When LiBiO₃ (Pnma) is calculated with DFT (r2SCAN), the ρ is 7.55 g/cc, the ΔE vs. competing phases is 43 meV atom⁻¹ and the cohesive energy (E_coh) is 3.78 eV per atom.
We ran DFT (r2SCAN) on Y3B4F2 (Immm) and found that its formation energy is -1.7 eV per atom.
When Cs₁₀Zr₅AsF₂₇ (Cm) is calculated with DFT (r2SCAN), the total (electronic + ionic) dielectric constant is 10.
We ran DFT (r2SCAN) on Ta₃Ru₄Rh₂B₆ (P1) and found that its net spin moment is 0.0 μB per atom.